First-principles data

MnTi2N3 (No. 8) was studied in r2SCAN, where its bulk modulus B_0 equals 216 GPa. MgTiMoO6 (P312) was studied in r2SCAN, where its atomic volume equals 10.9 A^3/atom. RbGaGe4Se10 (No. 82) was studied in r2SCAN+rVV10, where its E_f equals -0.47 eV per atom. 2H-NbTe2 (P63/mmc) was studied in rev-vdW-DF2, where its density equals 7.36 g cm⁻³, its formation energy with respect to competing phases equals 19 meV atom⁻¹ and its N(E_F) equals 0.90 per eV per atom. In the lab, NbTe2 (C2/m) shows a density of 7.6 g/cm³. Within r2SCAN, Ga2O3 (Pnma) is found to have a calculated lowest direct bandgap of 3.06 eV and a bandgap calculated with spin–orbit coupling (SOC) of 3.06 eV. As measured, Ga2O3 (phase not stated) has a band gap of 4.8 eV (native surface oxide on Ga). As measured, Ga2O3 (β, C2/m) has a smallest direct gap of 4.9 eV (ARPES). Within r2SCAN, the (-122) surface of Sc9Ti2Ta2C11 (No. 2) is found to have a surface energy γ of 1.53 J/m2. Within r2SCAN, the (001) surface of CrSi11O25 (No. 5) (NM calculation) is found to have a surface energy γ of 0.43 J/m2. Ag14AuIn7Ga6O28 (No. 2) was studied in r2SCANh, where its E_f equals -1.19 eV per atom. Within r2SCAN, YWN3 (No. 62) is found to have a total (electronic + ionic) dielectric constant ε_0 for screening of a point charge of 18.4. Within r2SCAN, LiBa4Lu3H6O6 (Im-3m) is found to have an electronic contribution to the dielectric constant from r2SCAN of 4.22. Rh4GeAs3 (No. 6) was studied in r2SCAN, where its total magnetic moment per atom equals 0.00 Bohr magnetons per atom. Rh3Se8 (No. 148) was studied in r2SCAN, where its density equals 7.16 g cm⁻³, its formation energy with respect to competing phases equals -34 meV atom⁻¹, its cohesive energy equals 3.78 eV per atom and its N(E_F) equals 0.27 per eV per atom. Within r2SCAN, Tl2Mg4Cd2Te7 (No. 119) is found to have an E_f of -0.77 eV per atom. Within HSE06, CuZnGeO4 (C2221) is found to have an E_f of -1.39 eV per atom. AgGa11O12F12 (No. 5) was studied in HSE06, where its calculated E_g equals 2.58 eV. ZrS2 (No. 62) was studied in r2SCAN+rVV10, where its crystal elongation from the Wulff construction equals 1.17, its ECS flatness equals 3.22, its percentage area of the main crystallographic form in the equilibrium habit equals 61 %, its area-weighted mean surface energy from the Wulff construction equals 0.40 J/m2, its 5 nm particle formation energy equals -1.692 eV per atom and its ECS sphericity equals 0.69. Ca2ZnSn2O7 (No. 36) was studied in HSE06, where its calculated E_g equals 3.78 eV. ordered KSb0.5As0.5 (No. 14) was studied in the study of doping limits (r2SCAN+rVV10, against HSE06's band edges), where its depth of the n-type pinning level below the bottom of the conduction band equals -0.33 eV. The (100) surface of ReOs3Ir3 (Pbcm) was studied in r2SCAN, where its surface energy γ equals 3.53 J/m2. Within r2SCAN+U, NaLaCo2O5 (No. 62) is found to have a modulus of rigidity of 64 GPa and an E of 170 GPa. Within r2SCAN+rVV10, without spin-orbit coupling, averaged at 300 K, over all directions, Li6MgTe4 (No. 227) is found to have a mean hole effective mass m_h* of 0.92 m0. Within r2SCAN, the (001) surface of La3GeTe2 (Immm) (remark: on (001), next to Ge and La) is found to have a dissociation barrier of adsorbed H2 (r2SCAN) of 0.43 eV, a dissociative adsorption barrier of gas-phase H2 (r2SCAN) of 0.3 eV, a r2SCAN dissociative adsorption energy of H2 (adjacent fragments) of 0.09 eV and a r2SCAN TS energy for H2 dissociation relative to the gas-phase molecule and clean surface of 0.30 eV. Within r2SCAN, CdAl2O4 (No. 166) is found to have a total magnetic moment per atom of 0.00 Bohr magnetons per atom. Within r2SCAN, the (113) surface of Zr3Ta8C7 (No. 12) is found to have an E_vac − E_F of 3.91 eV.